DFT results

Q: What does DFT-r2SCAN give for tetragonal LaMgSi (space group No. 129)?
A: The ΔHf is -0.58 eV atom⁻¹.

Task: estimate the DFT-r2SCAN result for tetragonal Y2Ni3AgGe4 (space group No. 115).
Answer: 4s orbital population per Ge atom (occupied states) 1.4, occupied Ge 4s band centre relative to EF -9.20 eV, 4p orbital population per Ge atom (occupied states) 3.1 and occupied Ge 4p band centre relative to EF -3.49 eV

Task: estimate the DFT-HSE06 result for rhombohedral GaCrTi3Se8 (space group No. 160).
Answer: calculated VBM–CBM gap 1.02 eV

Q: What does DFT-r2SCAN give for monoclinic Pb2In(PO4)(P2O7) (space group No. 14)?
A: The me*[010] is 2.0 m_0, the electron effective mass along the a axis is 2.3 m_0 and the electron effective mass perpendicular to the ab plane is 46 m_0.

Q: What does DFT-r2SCAN give for monoclinic Al2Se3 (aluminium selenide) (space group No. 9)?
A: The elastic stiffness C44 is 23.2 GPa, the elastic stiffness C55 is 22.1 GPa, the elastic stiffness C66 is 20.6 GPa, the elastic stiffness C15 is -3.1 GPa, the elastic stiffness C25 is -0.8 GPa and the elastic stiffness C35 is -5.5 GPa.

Task: estimate the DFT-HSE06 result for BiMnO(PO4) (space group P-1).
Answer: calculated lowest direct bandgap 4.18 eV and calculated band gap with SOC 3.72 eV

Task: estimate the DFT-r2SCAN result for tetragonal BaNb2As2 (space group No. 139).
Answer: imaginary part of the dielectric constant due to interband transitions at 0.5 eV 10, imaginary part of the dielectric constant due to interband transitions at 0.75 eV 8.9, imaginary part of the dielectric constant due to interband transitions at 1 eV 9.5, imaginary part of the dielectric constant due to interband transitions at 1.25 eV 11, imaginary part of the dielectric constant due to interband transitions at 1.5 eV 13 and imaginary part of the dielectric constant due to interband transitions at 2 eV 11

Q: What does DFT-r2SCAN give for orthorhombic Pd3Au2Zn (space group No. 65)?
A: The calculated VBM–CBM gap is 0.00 eV.